First-principles data

Q: What does r2SCAN+rVV10 give for the reaction Si-H* + MoCl5 → Si-MoCl4* + HCl (ligand exchange on a hydrogen-ended surface) on Si(100)-(2×1)-H with singly H-terminated dimer atoms (1.18 nm² cell)?
A: The interatomic distance of the newly created Mo-Si bond in the reaction product is 2.50 Å.